First-principles data

crystal, space group, theory, theoretical absorption onset energy minus bandgap [eV], photon energy at which the direct absorption coefficient reaches 10 μm⁻¹ [eV], direct absorption coefficient at 589 nm [per μm], ideal solar conversion efficiency of a 0.5 micron thick PV cell without phonon-assisted absorption [%]
NpKCl6, "P-31c, no. 163", r²SCAN+rVV10 shifted to the HSE06 gap, 0.25, 3.71, 0.00, 4.0
CdCuBr4, "P21/c, no. 14", r²SCAN+rVV10 shifted to the HSE06 gap, 0.06, 2.25, 0.00, 19.1